Computed values

## monoclinic LaIr3 in C2/m, Ir_La^{×} center (16-fold site), Ir-rich limit, 36-atom supercell
PET-MAD-S 1.6 (machine-learned potential) results
defect formation energy: 1.34 eV

## orthorhombic Li6Cl4IBr in Cmmm
PBEsol results
transverse speed of sound in a polycrystal: 2.598 km/s
elastic Debye temperature: 322.4 K